{"compound": "N_O in amorphous In-Ga-Zn-O (In:Ga:Zn = 3:1:1)", "system": "Fermi level at the CB minimum, reservoirs ½N₂ and ½O₂", "method": "HISS", "remark": "a learned potential made the glass; not checked against measurements, and a related check on crystals missed; a single hole may be bound too weakly", "standard deviation of the formation energy over sites, charge state 0 [eV]": 0.31}
{"compound": "amorphous Al2O3 with 7.2 OH per nm²", "system": "reaction Hf(MeCp)2Me2 → Hf(MeCp)2Me* + Me* (Hf(MeCp)2Me2 = dimethylbis(methylcyclopentadienyl)hafnium), 2.22 nm² cell", "method": "HSE06-D3(BJ)//r2SCAN+rVV10", "remark": "r2SCAN+rVV10 missed its lab check on barriers; a lower path may exist; includes a surface proton's move; one patch of a glass that a learned potential made; the slab has a lower form", "activation barrier relative to the adsorbed state [eV]": 1.11}